Computed values

crystal; space group; system; functional; remark; result
TaCl3Br + Br⁻ channel of DEA to gaseous TaCl3Br2; -; -; PBE0-D3(BJ)//ωB97X-D3(BJ); not checked against measurements; thermochemical threshold E_th(0 K) -0.31 eV
a-Si3N4 with 4.3 NH2/nm² and 4.3 NH/nm²; -; "reaction WF6 → WF5* + F* at a full inhibitor layer of acetylacetone (enol) (bound by Hacac + NH2* → C5H7O2* + NH3; 3.4 per nm²), less one molecule per cell,, 1.16 nm² supercell, gas pressure 10 Pa"; transition-state theory on HSE06-D3(BJ)//r2SCAN+rVV10; "not checked against measurements; a product has no bond to the surface, and might desorb; a surface atom is drawn up, over an unknown barrier; an unconfirmed saddle; its edge-sharing tetrahedra may be unusually reactive; one patch of a glass that a learned potential made; the slab has a lower form; with estimated vibrations"; "log10 of the site-normalized net reaction rate in s⁻¹ at 250 °C, with competing channels neglected -12.5; log10 of the site-normalized net reaction rate in s⁻¹ at 400 °C, with competing channels neglected -9.5; log10 of the site-normalized net reaction rate in s⁻¹ at 550 °C, with competing channels neglected -7.6"
amorphous SiO2 surface with an OH density of 4.1 nm⁻²; -; "reaction O-H* + MoOCl4 → O-MoOCl3* + HCl at a full inhibitor layer of (dimethylamino)trimethylsilane (bound by SiMe3(NMe2) + H* → SiC3H9* + C2H7N; 2.8 per nm²), less one molecule per cell,, 1.45 nm² supercell, gas pressure 10 Pa"; transition-state theory on HSE06-D3(BJ)//r2SCAN+rVV10; "not checked against measurements; one patch of a glass that a learned potential made; the slab has a lower form; with estimated vibrations"; "k_B T² d ln k/dT for the reaction from the adsorbed state at 400 °C 0.92 eV; log k (base 10, k in s⁻¹) for the surface reaction from the adsorbed state at 400 °C 5.5; log10 of the rate constant of the reverse reaction in s⁻¹ at 400 °C 9.0; log10 of the reaction probability at 400 °C -6.5"
bare Mo(110); -; reaction SiMe(NMe2)3 → SiMe(NMe2)2* + NMe2* (SiMe(NMe2)3 = tris(dimethylamino)(methyl)silane), 1.12 nm² cell; r2SCAN+rVV10; not checked against measurements; reaction energy from the separated reactants to the adsorbed products, with the surface annealed -3.50 eV
gas-phase reaction Al(C2H5)F2 → AlF2 + C2H5; -; -; r2SCAN+rVV10//PBE0-D3(BJ); not checked against measurements; heat of reaction, ΔH, at 298 K 300.2 kJ mol⁻¹
bare ruthenium(0001); -; "bis(ethylcyclopentadienyl)ruthenium adsorbed on a full inhibitor layer of benzotriazole (bound by benzotriazole → C6H5N3*; 1.9 per nm²), lateral cell area: 1.57 nm²"; transition-state theory on rev-vdW-DF2//r2SCAN+rVV10; "not checked against measurements; with estimated vibrations"; "k_B T² d ln k_des/dT for molecular desorption at 250 °C 0.84 eV; log10 of the rate coefficient for molecular desorption in s⁻¹ at 150 °C 8.3; log10 of the rate coefficient for molecular desorption in s⁻¹ at 250 °C 10.2; log10 of the rate coefficient for molecular desorption in s⁻¹ at 350 °C 11.5"
otherwise unpassivated Si(001)-(2×1) with Ge in the topmost layer; -; "reaction SiHCl* → SiCl* + H* (decomposition of an adsorbed fragment; the group's H moves to a surface Ge atom that is bonded to its site) bridging neighbouring atoms of two dimers in one row (Ge and Ge), 2.36 nm² slab cell"; r2SCAN+rVV10; "not checked against measurements; the initial surface has a lower form"; ΔE_r to the product at the lowest-energy site found -0.34 eV
K–Zn pair (neutral atoms, isolated); -; lowest-lying state found, measured from the free-atom dissociation limit; scalar-relativistic CCSD(T); not checked against measurements; "V(r = 3 Å) 0.199 eV; V(r = 3.25 Å) 0.061 eV"
gas-phase ion-pair formation e⁻ + GeH3(SMe) → GeH3⁺ + SMe⁻ + e⁻; -; -; B2GP-PLYP-D3(BJ)//ωB97X-D3(BJ); not checked against measurements; thermochemical threshold E_th(0 K) 9.32 eV
SiC; F-43m, cubic; γ-line for a rigid shift of 1/2[1-10] on the (111) plane, shuffle-set slip, ε_zz = −3% (z along the slip-plane normal), with the work term for the corresponding constant stress; LDA on r2SCAN geometries; not checked against measurements; unstable stacking fault energy γ_usf with relaxation only normal to the slip plane 3958 mJ/m²
amorphous SiN:H network in which H makes up 20% of the atoms (Si44N62H26 cell); -; one CO2 molecule; r2SCAN on r2SCAN+rVV10 geometries; "not checked against measurements; the glass is a bond-switching model; for the intact gas, which may also react with the glass"; ΔE_sol (free gas → lowest-energy site, negative if exothermic, median over 5 cells) 0.17 eV
pseudomorphic W on Ir(110); -; 2 monolayers; r2SCAN+rVV10; -; "WF 4.41 eV; shortest distance between the first layer and substrate Ir atoms 2.69 Å; q_Bader per atom (first layer) 0.62 e; absolute Hirshfeld spin moment per atom of the top layer 0.21 Bohr magnetons; first moment of the top layer's d-projected DOS relative to E_F 0.06 eV"
an O vacancy near the interface of amorphous SiO2 on amorphous InGaZnO4; -; 6.4 Å into the amorphous InGaZnO4 from interface 1, total charge 0, reaction: the O vacancy + H2 → 2 H on its cations; DFT-r2SCAN; "one path at one site in one model; may include a change elsewhere in the stack; the reactants have a lower arrangement; only H's modes are counted, with one too many at the saddle; not checked against measurements"; "forward-barrier shift from zero-point motion with hydrogen -0.054 eV; zero-point energy correction to the forward activation energy, with deuterium -0.038 eV; ZPVE correction to the reverse reaction barrier with H -0.023 eV; zero-point correction to the reverse barrier with deuterium -0.016 eV; zero-point energy of the products minus that of the reactants, with hydrogen -0.031 eV; ΔZPE of reaction for D -0.022 eV"
monoclinic Hf0.5Zr0.5O2 of space group P21/c doped with Al (3.12% of cation sites) and Ga (3.12% of cation sites), compensated by vacancies on 1.56% of O sites; -; fully relaxed Hf15Zr15AlGaO63 supercell, one special quasi-random structure; HSE06 on r2SCAN+rVV10 geometries; not checked against measurements; "HOMO energy relative to the polar Pca2_1 phase, anion-aligned 0.07 eV; conduction band minimum relative to that of the polar Pca21 phase (aligned at the anions) 0.23 eV"
2H-MoSe2; P63/mmc; interstitial P; r2SCAN+rVV10; this charge state isn't settled; minimum P–Se interatomic distance in charge state +1 2.09 Å
In(C3H3O4)(H2O)5²⁺ (aq); -; "octahedral, singlet, ligand bound by 1 carboxyl O, protonated at carboxyl O; ligand, in any protonation state: malonate"; ωB97M-V/SMD//B3LYP-D4 with no outer waters; -; "IAO charge on In 1.70 e; intrinsic atomic orbital charge on the malonate ligand -0.54 e; mean IAO fragment charge per aquo ligand 0.17 e; IAO partial charge of the most positively charged hydrogen atom 0.449 e"